r2SCAN+rVV10 run on 6-layer MoS₂ stacked as AbA BcB CaC AbA BcB AbA (anion sites upper case, cation sites lower case), sites lettered from the bottom, anions in capitals finished: in-plane lattice constant held at the single-layer value = 3.171 Å, electrostatic potential of the top vacuum region relative to the bottom one = -168.8 mV, out-of-plane polarization P_2D (positive upward) = -1.495 pC/m
DFT-HSE06 run on α-alumina, Si–Si defect pair (Si(Al)–Si(Al)), charge +1, spin 1/2, about C1 symmetry, nucleus: O with 1 Si at 1.73 Å and 3 Al at 1.89 to 2.07 Å, 1.73 Å from the atom with the most spin (remark: this charge is never the stable one; the sign means little, as η is near 1) finished: ¹⁷O quadrupolar coupling constant CQ = -2.97 MHz, asymmetry of the EFG tensor = 0.90
DD-PBE0 run on interstitial H in non-crystalline SnO₂, mean over sites (remark: a learned potential made the glass; not checked against measurements; leaves out levels buried in the valence band, so may be too shallow; some of its traps are shallow in r2SCAN, and may ionise in a larger cell) finished: filled Kohn–Sham defect state relative to the conduction-band bottom, charge -1, hydroxyl neighbouring two trapped electrons = -1.64 eV
DFT-r2SCAN run on P_Si + H near the HfSiO₄/Si(001) interface, 3.2 Å into the Si from interface 1, the upper (001) face of Si against HfSiO4 (remark: one site in one model; its depth differs with its charge; not checked against measurements) finished: energy gain on capture of a free H atom (positive if bound) without change of the charge state +1 = 1.04 eV, H detachment energy to a free atom (electron chemical potential at the Si valence band top, positive if bound) = 2.14 eV